Computed values

compound, symmetry, method, remark, highest Γ-point phonon frequency [cm^-1]
RuCo2Ni, Cm, PET-OMat-S (machine-learned potential), without LO-TO splitting, 255